r2SCAN+U predicts that a random alloy of CaV0.75Mo0.25O3 (Pnma) has an alloy formation energy relative to the end members of -1.8 meV per atom, a mixing enthalpy interaction parameter of -0.047 eV per shared site, a net spin magnetization of 0.00 μB/atom, a volumetric mass density of 4.50 g/cm^3 and a volume in excess of the Vegard's law prediction of 0.1 %.
DFT (r2SCAN) gives the (111) surface of C15 ZrMo2 (Fd-3m) (ending in half a plane of Mo over Zr) an outward shift δz of outer Mo atoms with respect to mid-slab of -0.33 Å.